Simulation summary

| crystal | symmetry | case | method | remark | result |
|---|---|---|---|---|---|
| Sr2CoCr2O6 | #139 | - | r2SCAN | - | largest local spin magnetic moment μ_spin 3.470 μ_B |
| Rb4K2Fe2O5 | #12 | - | PBE+U | - | largest local spin magnetic moment μ_spin 3.650 μ_B |
| Y2NiAlO6 | #123 | under 4.5 GPa | PBE | doubtful | largest local spin magnetic moment μ_spin 0.326 μ_B |
| RbZnFeF6 | #74 | - | PBE+U | - | largest local spin magnetic moment μ_spin 4.420 μ_B |
| RbMnAs3O9 | #188 | - | r2SCAN | - | largest local spin magnetic moment μ_spin 4.530 μ_B |
| Ca3MnO4 | #12 | -0.5% (010) biaxial strain | PBEsol | - | largest local spin magnetic moment μ_spin 4.310 μ_B; energy difference ΔE with respect to the unstrained lattice 0.539 meV/atom; average in-plane normal stress (+ tensile, − compressive) -1.201 GPa |
| Li2MnF6 | P-421m | - | PBEsol | - | largest local spin magnetic moment μ_spin 2.931 μ_B; total energy with respect to the P42/mnm-ordered phase 254.3 meV/atom |
| LiZnVF6 | #102 | - | PBE+U | - | largest local spin magnetic moment μ_spin 1.900 μ_B |